Calculated properties

Q: What does r2SCAN + SOC give for ScFeCo2Sb2 (space group Pmn21)?
A: The μ_orb of Sc (spins ∥ a) is -0.003 μ_B, the μ_orb of Fe (spins ∥ a) is 0.066 μ_B, the μ_orb of Sc (spins ∥ c) is -0.002 μ_B and the μ_orb of Fe (spins ∥ c) is 0.064 μ_B.

Task: estimate the r2SCAN+rVV10 result for the LiAlO2(100) (γ-LiAlO2 structure)/CoAl(110) interface (remark: this method failed a lab check: a work of adhesion's change between two substrates).
Answer: work of interfacial separation per unit area 0.88 J/m^2, min(W_sep, 2γ_metal) 0.88 J/m^2 and wetting angle 132 degrees

Q: What does DFT (r2SCAN) give for La2Sc2Mg15 (space group R-3m)?
A: The θ_CW is 189 K.

Q: What does r2SCAN+rVV10 give for Al(111) on Si(111)?
A: The potential step due to the interface dipole is -0.43 eV.